DFT results

| crystal | system | method | remark | ΔE$_f$ per adsorbate at 7.5 nm^-2 vs. Mo(s), mean [eV] | ΔE$_f$ per adsorbate at 9.4 nm^-2 vs. Mo(s), mean [eV] |
|---|---|---|---|---|---|
| Si-terminated hexagonal MoSi$_2$(10$\bar{1}$1) surface with a layer of adsorbed Mo atoms | slab area 1.07 × 10⁻¹⁴ cm² per cell | optB88-vdW//rev-vdW-DF2 | not checked against measurements; the surface itself rearranges; lies above a mixture of thinner and denser layers in rev-vdW-DF2; may be far too high, as forms that rebuild the surface were set aside | 0.80 | 0.72 |